Calculated properties

Rh in Fm-3m, Pb on Rh's site / RPBE + defect scattering theory / dρ_0/dc (c → 0) 3.48 μΩ cm per at.%
bare Cu(111), reaction Ru(EtCp)2 → Ru(EtCp)* + EtCp* (Ru(EtCp)2 = bis(ethylcyclopentadienyl)ruthenium) at a full inhibitor layer of trichloro(propyl)silane (bound by Si(nPr)Cl3 → SiC3H7Cl2* + Cl*; 2.0 per nm²), 1.48 nm² cell / r2SCAN+rVV10 (remark: not checked against measurements; a surface atom is drawn up, over an unknown barrier; from a constrained structure, not a true saddle; the inhibitors move aside, over an unknown barrier) / transition-state energy relative to the separated reactants 2.02 eV / E_a from the adsorbed state 2.87 eV / ΔE‡ shift of the TS level by the inhibitor (inhibited − uninhibited, best site on each) 2.15 eV
electron-induced dipolar dissociation of gaseous WOBr2 into Br⁻ and WOBr⁺ / ωB97M-V//ωB97X-D3(BJ) (remark: not checked against measurements; a ground state's spin is unsure) / thermochemical reaction threshold ΔE(0 K) 9.18 eV
amorphous oxide of Ga and Zn in the atomic ratio 5:1, Ga atom (neighbours O at 1.82, 1.85, 1.92, 1.98 and 2.20 Å; nearest metal Ga at 2.73 Å; 3.27 Å from the defect) at an O vacancy holding one H (charge 0; as H on metal; the missing O was bonded to 2 Ga and 2 Zn; nearest metals Zn at 1.8 Å, Ga at 1.9 Å, Zn at 2.2 Å, Ga at 2.3 Å and Ga at 3.2 Å) / LAK on r2SCAN geometries (remark: not checked against measurements; a learned potential made the glass; the isotropic part lacks core polarization; this form is never the stable one in HSE06) / ⁶⁹Ga isotropic hyperfine coupling constant -47.8 MHz / principal ⁶⁹Ga hyperfine coupling constant of smallest magnitude -46.3 MHz / principal ⁶⁹Ga HFCC (middle in magnitude) -47.1 MHz / ⁶⁹Ga hyperfine coupling A_zz (largest-magnitude principal value) -50.2 MHz
the reaction Ta(CH3)3(NH3)Cl2* → Ta(CH3)3Cl2* + NH3* on N-terminated ε-TaN(10-11) / optB88-vdW//rev-vdW-DF2 (remark: the same calculation in rev-vdW-DF2 missed its lab check; the barrier may be far too high, as the path may not begin at the reactant's lowest pose) / E_TS − E_IS, with the adsorbed reactant as initial state 1.01 eV
monolayer of InSe atop a polar Ga2Te3 monolayer isostructural with α-In2Se3, cells: 1×1 on 1×1, polar layer: strained to match, dipole toward InSe, fourfold side at the interface / optB86b-vdW (remark: not checked against measurements; rough, as the gap is nearly or fully closed) / interlayer binding energy per unit area 19.57 meV/Å^2 / interlayer gap Δz between the interfacial atomic planes 3.180 Å / electric potential of the vacuum above relative to the vacuum below 0.401 V
CdI2-type HfS2, Cu_{i}, each chemical potential set to the energy per atom of the pure element / rev-vdW-DF2 with HSE06 band edges (remark: a lower state may be missing; not checked against measurements) / formation energy with the Fermi level at midgap -0.24 eV / defect charge state q (E_F at midgap) 1 e
Σ11 (113)[1-10] symmetric tilt grain boundary in fcc Ir, extension normal to the interface at 0 K, in-plane cell vectors frozen, 22-site bicrystal, minimum width 2.7 Å, interfaces 13 Å apart, 450 eV kinetic energy cutoff, strain relative to the solute-free bicrystal length, tensile stress positive / PBEsol / σ_n at ε = 0% 0.4 GPa / σ_n at ε = 3% 18.0 GPa / σ_n at ε = 6% 31.1 GPa / σ_n at ε = 9% 40.0 GPa
dissociation of adsorbed TiI4 into adsorbed TiI3 and I on the N/Ti-terminated TiN(100) surface / harmonic transition-state theory on RPBE//rev-vdW-DF2 (remark: an adsorbed state has a lower form, perhaps behind a barrier; DFT didn't follow the whole path) / log10(k_1/s⁻¹), forward step, T = 200 °C 10.0 / log10(k_1/s⁻¹), forward step, T = 300 °C 10.3 / log10(k_1/s⁻¹), forward step, T = 400 °C 10.6
a-SiO2 with a surface OH coverage of 4.1 per nm², reaction Ru(tmm)(CO)3 → Ru(tmm)(CO)2* + CO (Ru(tmm)(CO)3 = tricarbonyl(trimethylenemethane)ruthenium) at a full inhibitor layer of CF3COOH (bound by CF3COOH + OH* → C2O2F3* + H2O; 3.4 per nm²), supercell area of 1.45 nm² / rev-vdW-DF2//r2SCAN+rVV10 (remark: not checked against measurements; an unconfirmed saddle; one patch of a glass that a learned potential made; the slab has a lower form) / transition-state energy relative to the separated reactants 1.82 eV / E_a from the adsorbed state 2.32 eV / ΔE‡ shift of the TS level by the inhibitor (inhibited − uninhibited, best site on each) 0.73 eV
gas-phase dissociation HfCp(NH2) → HfCp + NH2 / ωB97M-V//ωB97X-D3(BJ) (remark: not checked against measurements; spin-contaminated) / dissociation energy at 0 K 4.52 eV
amorphous oxide of In and Zn in the atomic ratio 1:2, O atom (bonded to 3 In and 1 Zn; 2.72 Å from the defect) at an O vacancy holding one H (charge -1; as H on metal; the missing O was bonded to 4 In; nearest metals In at 1.9 Å, In at 2.2 Å, In at 2.3 Å, In at 2.7 Å and Zn at 2.9 Å) / r2SCAN (remark: such values missed their lab check; a learned potential made the glass; it may ionize in a larger cell; metals trap two of the electrons, and in HSE06 such forms are almost never as stable as charge +1; the sign means little, as η is near 1) / nuclear quadrupole coupling constant C_Q of ¹⁷O 2.90 MHz / η (EFG) 0.94